{"formula": "Mg2MoN2Br", "sg": "P-6m2", "xc": "PET-MAD-S 1.6 (machine-learned potential)", "E_f [eV/atom]": -0.70}